DFT results

the reaction Ir(CO)* → Ir* + CO* on Ir(111) precovered with 5.8 CO per nm² (1.03 nm² cell) was studied in harmonic transition-state theory on optB88-vdW//rev-vdW-DF2 (remark: the same calculation in rev-vdW-DF2 missed its lab check on clean surfaces' barriers; may be too fast, as any rise to the separated fragments isn't counted), where its decadic logarithm of the forward rate coefficient in s⁻¹ at 200 °C equals 3.1, its decadic logarithm of the forward rate coefficient in s⁻¹ at 300 °C equals 4.7 and its decadic logarithm of the forward rate coefficient in s⁻¹ at 400 °C equals 5.8.
H_i in a-In₂O₃ (mean across samples) was studied in DFT-r2SCAN (remark: a learned potential made the glass; not checked against measurements; the RPA puts such levels lower in energy; some of its traps are shallow in r2SCAN, and may ionise in a larger cell), where its Ec − E(+1/-1), lowest-energy site for each charge state equals -1.12 eV.
[SbF₃(OH)]⁻(aq) (see-saw coordination, S = 0 state) was studied in ωB97M-V/SMD//B3LYP-D4 with no outer waters, where its smallest WBI between Sb and a bonded F atom equals 0.40, its WBI_max(Sb–F) equals 0.51 and its Sb–hydroxido Wiberg BO equals 0.70.
Within LAK on r²SCAN geometries, an In atom (bonded to 6 O; 2.96 Å from the defect) at interstitial H (charge -1; as H on metal; nearest metals In at 1.7 Å, Ga at 2.3 Å, In at 3.0 Å, Ga at 3.2 Å and Ga at 3.2 Å) in indium gallium oxide (amorphous, 3 In per 1 Ga) (remark: such values missed their lab check, which had only other elements; a learned potential made the glass; the structure isn't a minimum in HSE06; usually not the lowest form at this charge; includes a lasting rearrangement of the glass) is found to have a C_Q(¹¹⁵In) of 336 MHz.